Computed values

InI2F (P63/mmc) | r²SCAN+rVV10 | formation energy: -1.13 eV per atom